## Ta7Se12 (C2/m, no. 12)
r²SCAN+rVV10 results
net moment μ_net of the free-standing layer: 0.57 μB per formula unit
single-layer thickness (outermost atoms, center to center): 9.85 Å
layer strain upon isolation from the bulk: 0.0 %
bulk interlayer spacing: 13.02 Å
d_min (interlayer, atom to atom): 3.73 Å

## YScO3 (P63cm, no. 185), oxygen monovacancy, Wyckoff position 6c at (0.36, 0, 0.44)
r²SCAN with HSE06 band edges results
remark: further charges may be stable
full width at half maximum of the emission band at 300 K for hole capture at charge +1: 0.63 eV

## Bi3SbSe3(10-1) slab (P21/m, no. 11), terminated by Bi over Sb, from the bulk band edges
HSE06 results
valence band maximum below the vacuum level: 4.97 eV

## Cu2CdSiTeSe3 (Cm, no. 8), substitutional lithium on the cadmium site, at the allowed chemical potentials that minimize its formation energy
r²SCAN with HSE06 band edges results
formation energy (charge 0, Fermi level at VBM): 0.67 eV
formation energy (charge -1, Fermi level at VBM): 0.72 eV

## TiSn2O4 (P42/mbc, no. 135), titanium self-interstitial
HSE06 results
(4+/3+) CTL above the VBM: 1.19 eV
(4+/3+) CTL below the CBM: 0.77 eV

## wurtzite AlN, migration of the silicon interstitial, neutral
HSE06 results
Em in the (0 0 1) plane: 0.67 eV

## Sr2GaO3Br (P4/nmm)
r²SCAN+rVV10 results
calculated monolayer energy gap: 3.08 eV
calculated minimum direct band gap of the monolayer: 3.67 eV

## monoclinic HfO2, substitutional sulfur on the oxygen site next to substitutional tungsten on the hafnium site
r2SCAN results
remark: some electrons of S_O–W_Hf(-3) may be the host's own; some electrons of W_Hf(-3) may be the host's own; a level of S_O–W_Hf may be missing
complex binding energy for (S_O-W_Hf)³⁻ formed from S_O⁰ + W_Hf³⁻ (energy cost of separating the pair): 1.63 eV